Calculated properties

Crystal; System; Functional; Remark; Result
bare NiSi(010), in the setting Pnma, whose b is the shortest axis; "surface Ni atom (bonded to 5 Si, and to Zr of the adsorbate; 1.3 Å below the adsorbate-free surface's top heavy atom) beside intact adsorbed ZrCl4, coverage 0.89 per nm²"; RPBE ΔSCF on r2SCAN+rVV10 geometries; "its lab check passed, but had no case like this; the thin slab distorts; the surface is metastable, as it has a lower form; its calibration, in a metal, may not carry over; a bond of the surface opens"; nickel 2p3/2 electron binding energy below the Fermi level after calibration against a single experimental peak 853.21 eV
bare NiAl (110) substrate; "surface Ni atom (bonded to 6 Al and 4 Ni, and to C and S of the adsorbate; 0.1 Å below the adsorbate-free surface's top heavy atom) beside intact adsorbed COS, adsorbed at a surface density of 1.08 × 10¹⁴ per cm²"; PBEsol ΔSCF on r2SCAN+rVV10 geometries; "its lab check passed, but had no case like this; at best metastable, as a reacted form is lower"; "nickel 2p3/2 electron binding energy below the Fermi level after calibration against a single experimental peak 852.60 eV; Ni 2p3/2 binding energy shift relative to the substrate peak -0.27 eV"